First-principles data

Calculations on B2 TiOs [Pm-3m, no. 221] (DFT-r2SCAN optimised crystal structure) with r2SCAN + SOC + Boltzmann transport with a constant mean free path (remark: the same calculation in r2SCAN missed its lab check) yield a low-field ordinary Hall constant at 295 K (positive if hole-like) of 2.61 ×10⁻¹⁰ m³/C.

Calculations on the reactant complex of the gas-phase ligand exchange Ir(acac)(CO)2 + AlCl3 → IrCl(CO)2 + Al(acac)Cl2 (singlet; acac: acetylacetonate) with ωB97X-D3(BJ) yield an Ir–O distance (bond broken in the reaction) of 2.08 Å, a bond order (Mayer) of the Ir–O bond broken on going from reactants to products of 0.65, an Al–Cl distance (bond broken in the reaction) of 2.11 Å, a bond order (Mayer) of the Al–Cl bond broken on going from reactants to products of 1.12, a r(Ir–Cl) for the bond made in the reaction of 3.35 Å and a Mayer bond order of the Ir–Cl bond formed in the reaction of 0.07.

Calculations on hydrogen interstitial defect in amorphous In-Ga-Zn oxide of metal composition In:Ga:Zn = 2:1:3 (charge -1 (hydroxyl), O–Zn bond length 2.00 Å, O–In 2.16 and 2.29 Å, H to next O 1.49 Å) with r2SCAN (remark: a learned potential made the glass; this method's wavenumbers just missed their lab check) yield an O-H stretching mode frequency (harmonic) of 2794 cm⁻¹, an O–H distance of 1.010 Å and a Bader net charge on hydrogen of 0.63 e.

With r2SCAN+rVV10//rev-vdW-DF2, we obtain for CH<sub>3</sub>O on Ru(0001) (cell cross-section 1.02 nm^2) a ΔE<sub>f</sub> per adsorbate at θ = 1.0 nm⁻² (ref. CH<sub>4</sub>(g), H<sub>2</sub>O(g), H<sub>2</sub>(g)) of 0.32 eV, a ΔE<sub>f</sub> per adsorbate at θ = 2.0 nm⁻² (ref. CH<sub>4</sub>(g), H<sub>2</sub>O(g), H<sub>2</sub>(g)) of 0.37 eV, a ΔE<sub>f</sub> per adsorbate at θ = 3.9 nm⁻² (ref. CH<sub>4</sub>(g), H<sub>2</sub>O(g), H<sub>2</sub>(g)) of 0.45 eV, a ΔE<sub>f</sub> per adsorbate at θ = 5.9 nm⁻² (ref. CH<sub>4</sub>(g), H<sub>2</sub>O(g), H<sub>2</sub>(g)) of 0.52 eV, a ΔE<sub>f</sub> per adsorbate at θ = 6.9 nm⁻² (ref. CH<sub>4</sub>(g), H<sub>2</sub>O(g), H<sub>2</sub>(g)) of 0.54 eV and a ΔE<sub>f</sub> per adsorbate at θ = 7.9 nm⁻² (ref. CH<sub>4</sub>(g), H<sub>2</sub>O(g), H<sub>2</sub>(g)) of 0.58 eV.

With transition-state theory on r2SCAN+rVV10, we obtain for one H2 molecule in amorphous GeS<sub>2</sub> network (at the limiting aperture of a single model cell, centered 2.47 Å from the closest atom of the undeformed glass, with a nearest contact of 2.48 Å from diffusant H to network S) (remark: not checked against measurements; a learned potential made the glass; uncertain by an order of magnitude or more; a real film may be far more permeable) a log10 P at 25 °C for that cell (dilute-gas permeability P in mol/(m·s·Pa)) of -17.0, a log10 P at 200 °C for that cell (dilute-gas permeability P in mol/(m·s·Pa)) of -15.3 and a log10 P at 400 °C for that cell (dilute-gas permeability P in mol/(m·s·Pa)) of -14.4.

With r2SCAN+rVV10, we obtain for BMe3 adsorbed on bare RuAl(110) (1.00 intact molecules per nm²) a distortion energy of the surface on adsorption of 0.16 eV, a molecular deformation energy on adsorption of 1.26 eV, an E<sub>int</sub> between the deformed adsorbate and surface of -2.65 eV and a nonlocal dispersion contribution to the adsorption energy of -0.48 eV.

With B3LYP-D4/C-PCM, we obtain for the second transition state in the aqueous cleavage of the Si-Si bond of SiH2-Si on an edge of a ten-atom cage cut from silicon and capped with H, as on a (100) face (a cluster model of silicon) by water (3 further explicit waters, in pure water, direct path with no adduct; at this point: 2 H transfers) a Si–Si distance to the leaving group of 4.212 Å and a modulus of the imaginary frequency ω<sub>i</sub> of 1114 cm⁻¹.

With RPBE-D3//r2SCAN+rVV10, we obtain for SiH<sub>4</sub> on the (0001) face of β-Si<sub>3</sub>N<sub>4</sub> with surface densities of 6.0 nm⁻² Cl and 6.0 nm⁻² NH (0.67 intact molecules per nm²) (remark: not checked against measurements) an E<sub>ads</sub> (negative for stable adsorption) of -0.16 eV.

Calculations on Y on Hf's site near the interface of monoclinic HfO2(001) on amorphous SiO2 (0.9 Å into the monoclinic HfO<sub>2</sub> layer from interface 2, 7-fold coordinated by O) with r2SCAN (remark: one site in one model; the same calculation in HSE06 missed its lab check) yield an effective U for charge state 0 of 0.26 eV.

Calculations on methanethiol adsorbed on amorphous HfO2 with 6.7 OH per nm² (1.19 nm² cell) with HSE06-D3(BJ)//r2SCAN+rVV10 (remark: not checked against measurements; one patch of a glass that a learned potential made) yield an adsorption energy of the intact molecule, negative when bound of -0.95 eV.

Calculations on slip by 1/2[1-10] on (111) in GaP (gallium(III) phosphide) [F-43m, no. 216] (on the shuffle plane, electron density n<sub>e</sub> = 10×10²⁰ /cm³ (free carriers)) with PBEsol on r2SCAN geometries (remark: not checked against measurements) yield an unstable stacking-fault energy, also relaxed sideways of 933 mJ/m².

With transition-state theory with Eckart tunneling on ωB97M-V//ωB97X-D3(BJ), we obtain for the gas-phase abstraction Ru(EtCp)2 + OH → Ru(cyclo[C(CH2CH2)CHCHCHCH])(EtCp) + H2O (remark: not checked against measurements) a decadic logarithm of the reaction rate constant in cm³ per molecule per second at 100 °C in the high-pressure limit of -12.8, a decadic logarithm of the reaction rate constant in cm³ per molecule per second at 200 °C in the high-pressure limit of -12.9, a decadic logarithm of the reaction rate constant in cm³ per molecule per second at 300 °C in the high-pressure limit of -12.9 and a decadic logarithm of the reaction rate constant in cm³ per molecule per second at 400 °C in the high-pressure limit of -12.9.